Calculated properties

Crystal; Symmetry; Method; Modulus of rigidity (G) [GPa]; E-modulus [GPa]
Zr₃TaN₄; Pm-3m, no. 221; DFT-r2SCAN; 155; 394
Li3Hf2ZrIr3Si3; P3m1; DFT-r2SCAN; 82; 213